Computed values

## Y/V co-substituted Pca2₁ ZrO2 (Y on 6.25% of cation sites, V on 6.25% of cation sites), stress-free, one quasi-random Zr28Y2V2O64 cell, uniform polarization reversal with oxygen crossing the cation planes, through Pbcm
r2SCAN+rVV10 results
remark: this method missed its lab check; real films switch at far lower fields
intrinsic Ec from the steepest slope of the path (forward): 9.5 MV/cm
backward-switching intrinsic Ec, from the steepest gradient of the energy–polarization path: 8.1 MV/cm

## gaseous WH(PH2)Cp2
ωB97X-D3(BJ) results
μ: 4.06 D

## SiH2Cl2 adsorbed on Si-terminated PtSi(011) (axes b < a < c) precovered with 17.7 Pt per nm², 1.58 nm² cell
r2SCAN+rVV10//rev-vdW-DF2 results
remark: the same calculation in rev-vdW-DF2 missed its lab check on clean surfaces; an adsorbed state may be short-lived; it may split as it lands; it binds differently on the clean surface
ΔΔE_ads vs. clean surface (positive = weaker binding): -0.42 eV

## Si-I, Se–Sn defect pair (Se_Si–Sn_Si), net spin 1 μB at charge +1 and 0 μB at charge 0
HISS results
remark: such barriers missed their lab check, and real ones can be far lower
electron capture barrier from Marcus theory (initial charge state +1): 0.43 eV